Simulation summary

formula; case; functional; remark; decadic logarithm of the reaction rate constant in cm³ per molecule per second at 100 °C in the high-pressure limit; decadic logarithm of the reaction rate constant in cm³ per molecule per second at 200 °C in the high-pressure limit; decadic logarithm of the reaction rate constant in cm³ per molecule per second at 300 °C in the high-pressure limit; decadic logarithm of the reaction rate constant in cm³ per molecule per second at 400 °C in the high-pressure limit
gas-phase protolysis Pt(CH3)Cp(OH)2 + H2O → PtCp(OH)3 + CH4; -; transition-state theory with Eckart tunneling on r2SCAN-D4//ωB97X-D3(BJ); the same calculation in ωB97M-V missed its lab check on rates; -37.3; -32.5; -29.2; -26.9
exchange reaction SnH(CH3)3(g) + AlH3(g) → SnH2(CH3)2(g) + AlH2(CH3)(g); -; transition-state theory with Eckart tunneling on PBE0-D3(BJ)//ωB97X-D3(BJ); not checked against measurements; -16.0; -15.5; -15.2; -14.9
homogeneous gas-phase protolytic reaction between InH2Cl and H2 producing InH3 and HCl; -; transition-state theory with Eckart tunneling on CCSD(T)//ωB97X-D3(BJ); "the same calculation in ωB97M-V missed its lab check on rates; its basis overbinds saddles with such heavy atoms, so the barrier is probably too low"; -29.3; -25.6; -23.1; -21.4
Ru(cymene)(tmm) + CH3 → Ru(cyclo[C(CH(CH3)2)CHCHC(CH2)CHCH])(tmm) + CH4 in the gas phase; cymene: p-cymene, tmm: trimethylenemethane; transition-state theory with Eckart tunneling on ωB97M-V//ωB97X-D3(BJ); not checked against measurements; -19.6; -18.5; -17.7; -17.1